Calculated properties

compound & space group & theory & total magnetic moment per atom [μ_B/atom] \\
\hline
tetragonal YCr2Si2 & I4/mmm & r2SCAN & 0.00 \\
tetragonal Hf2CoZn & P4/mmm & r2SCAN & 0.00 \\
tetragonal Cs2PaI5Br & I4mm & r2SCAN+rVV10 & 0.00 \\
triclinic V5O9 & P1 & r2SCAN+U & 0.50 \\
orthorhombic CuPdRh2O6 & Cmmm & r2SCAN & 0.26 \\
tetragonal Sr4Nb3O10 & I4/mmm & r2SCAN & 0.00 \\
tetragonal AgNi2F6 & P4_2/mnm & r2SCAN+U & 0.00 \\
orthorhombic ScUS3 & Cmcm & r2SCAN & 0.00 \\